A (110) slab of Mn-Co-Ga compound MnCo5Ga4 [No. 123] (6.0 Å film) was studied in HSE (remark: doubtful), where its WF equals 4.5 eV.

Within GGA-PBEsol, a (110) slab of Ga-Sn compound Ga8Sn [No. 139] (6.1 Å film) is found to have a WF of 4.5 eV.

A (110) slab of La-Zn-Al compound LaZnAl [No. 12] (15.8 Å film) was studied in GGA-PBEsol, where its WF equals 3.2 eV.

A (0001) slab of Mo-Ru compound MoRu2 [No. 194] (6.5 Å film) was studied in rMS-RPBEl, where its WF equals 4.4 eV.

Within GGA-PBEsol, a (100) slab of cobalt titanium germanide (CoTi2Ge2) [No. 127] (9.1 Å film) is found to have a WF of 4.0 eV.

A (0001) surface slab of hafnium selenide (Hf2Se) (about 12 Å thick, with Zr for the outermost Hf) was studied in MS1, where its WF equals 4.1 eV.

Within r²SCAN+rVV10, a (101) slab of Rh-Ag-In compound Rh5AgIn4 [No. 123] (9.4 Å film) is found to have a WF of 4.0 eV.

A (10-10) slab of Pd-Ni compound PdNi5 [No. 164] (6.6 Å film) was studied in r²SCAN, where its WF equals 4.7 eV.

The (11-20) surface of CrMo2CN2 [P-6m2] (7.0 Å film) was studied in r²SCAN, where its WF equals 4.4 eV.

Within GGA-PBEsol, a (110) slab of Mg-Sc-Zr compound MgScZr2 [No. 99] (11.1 Å film) is found to have a WF of 3.6 eV.

Within r²SCAN, a (10-10) slab of Pd-Ni compound PdNi2 [No. 164] (9.0 Å film) is found to have a WF of 4.7 eV.

The (11-20) surface of KCrSeTe [R3m] (5.9 Å film) was studied in r²SCAN, where its WF equals 3.8 eV.